Computed values

Within HSEsol, neutral Vac(Nb) in tetragonal VNbB in I4/mmm (30-atom supercell) is found to have a density of states within about 0.4 eV of the Fermi level of 0.370 states/eV per atom.

Within SCAN+rVV10, tetragonal Rh5Mo4W in P4/mmm is found to have a density of states within about 0.4 eV of the Fermi level of 0.550 states/eV per atom.

tetragonal La8Sb5Te in I-4 was studied in r²SCAN, where its density of states within about 0.4 eV of the Fermi level equals 0.921 states/eV per atom.

Within PBEsol, Sc(Y) in trigonal In3AuNi2Y3 in P31m (on 1 of 9 sublattice sites) is found to have a density of states within about 0.4 eV of the Fermi level of 0.626 states/eV per atom.

Nb(Hf) (site 1 of 2) in monoclinic InHf2Te4 in P2/m (on 1 of 8 sublattice sites) was studied in HSEsol, where its density of states within about 0.4 eV of the Fermi level equals 0.266 states/eV per atom.

monoclinic Sn2Au in C2/c was studied in HSE06, where its density of states within about 0.4 eV of the Fermi level equals 0.372 states/eV per atom.

cubic AuNb3 in Pm-3n was studied in OFR2, where its density of states within about 0.4 eV of the Fermi level equals 1.171 states/eV per atom.

Within PBEsol, Li(Cr) in rock-salt chromium mononitride (on 1 of 16 sublattice sites) (remark: not the ground state) is found to have a density of states within about 0.4 eV of the Fermi level of 0.954 states/eV per atom, a spin polarisation near the Fermi level of 49.24 %, a net spin moment of the cell of 26.22 μB and a largest spin moment on one atom of 1.638 μB.